Calculated properties

PBEsol run on Na2ThF6 (P321), (10-10) surface, 20.7 Å film finished: E_vac − E_VBM = 7.9 eV
r2SCAN run on RbAlPH(11-20) surface (P63mc), film 4.0 angstroms in thickness finished: E_vac − E_CBM = 1.2 eV
optB88-vdW run on Ti3Ru2Cu (P4/mmm) finished: D(E) averaged from about 0.4 eV below to about 0.4 eV above EF = 0.691 states/eV per atom
SevenNet-l3i5 (machine-learned potential) run on TaSe2 (R-3m), sheet, 1 layer (remark: doubtful: it includes the strain energy of another functional's geometry) finished: enthalpy of formation = -0.8 eV atom⁻¹
rSCAN run on SnPbSeTe (I-4m2) finished: atomic volume = 31 Å³/atom
r2SCAN+SOC run on Pd (Fm-3m), (311) surface, 3.5 Å film finished: D(E) averaged from about 0.2 eV below to about 0.2 eV above EF = 1.900 states/eV per atom
HSE06 run on MoNiB2, (001) slab, thickness: approx. 13 Å, indexing: ordered cell, substitution: Co for outermost Ni (remark: doubtful) finished: work function = 4.3 eV
r2SCAN+SOC run on Sc9ZrAl2 (P4/mmm), Ge at the Al position (GeAl), substitution level 1/4 (remark: doubtful: it includes the strain energy of another functional's geometry) finished: substitution energy E_sub = -0.6 eV